Calculated properties

With GGA-PBEsol, we obtain for the neutral Hf vacancy in Hf3GeO8 [P-43m] (simulation box of 24 atoms) a total spin magnetic moment of the cell of 4 μB and a max. atomic spin moment ms of 0.538 μB.
Calculations on Zr incorporated on the Ta sublattice in K2TaNbO6 [Pm] (1 of 4 replaced) with GGA-PBE (remark: doubtful) yield a total spin magnetic moment of the cell of 0.017 μB and a max. atomic spin moment ms of 0.002 μB.
Calculations on the neutral Mo vacancy in ordered W0.5Mo0.5S2 [R3m] (simulation box of 24 atoms) with vdW-DF-cx (remark: doubtful: the moment doesn't fit the electron count, so bands are partly filled on this k-mesh) yield a total spin magnetic moment of the cell of 1.835 μB and a max. atomic spin moment ms of 0.252 μB.
With SCAN, we obtain for a neutral F interstitial in MgO [Fm-3m] (32-atom cell) a total spin magnetic moment of the cell of 1 μB and a max. atomic spin moment ms of 0.626 μB.
Calculations on Sb incorporated on the Si sublattice in silicon dioxide [P6322] (25% Sb doping) with GGA-PBEsol yield a total spin magnetic moment of the cell of 0.995 μB and a max. atomic spin moment ms of 0.133 μB.
With PBEsol+D3(BJ), we obtain for I incorporated on the Se sublattice (site 1 of 3) in In3GaTeSe3 [P3m1] (1 of 12 replaced) (remark: doubtful) a total spin magnetic moment of the cell of 0.002 μB and a max. atomic spin moment ms of 0.000 μB.
Calculations on the neutral In vacancy in InGaAl2N4 [P-42m] (simulation box of 32 atoms) with r²SCAN yield a total spin magnetic moment of the cell of 3 μB and a max. atomic spin moment ms of 0.511 μB.
Calculations on F incorporated on the O sublattice (next to 2 Si and 1 Ti) in TiGeSi2O8 [Immm] (1 of 24 replaced) with GGA-PBEsol yield a total spin magnetic moment of the cell of 1 μB and a max. atomic spin moment ms of 0.212 μB.